First-principles data

Si diffusion step at the rough interface of SiO2 on (001)-oriented silicon (O-Si⁴⁺-O route around site 22, Si-O-Si bridges at 145° and 130°); r2SCAN (CP2K, relaxed, arrangements: 3); formation energy with respect to the atom in crystalline silicon: 4.58 eV